Y3Au4Sn4 [Immm] by r²SCAN → bare conduction-electron plasma energy Ep 2.88 eV, smallest eigenvalue of the unscreened plasma frequency tensor 2.07 eV, energy of the lowest plasmon mode 12.59 eV, total solar absorptance of an opaque surface 45 %, daylight transmittance of a 10 nm film 21 %, spectral width of the indefinite-permittivity range 0.00 eV
TiRhPtGa [I-4m2] by r²SCAN → shear elastic modulus 82.9 GPa, Young's modulus E 220 GPa, Poisson ratio 0.33, crystal density 11.9 g/cm^3, incompressibility K 216 GPa, universal anisotropy index A^U 1.1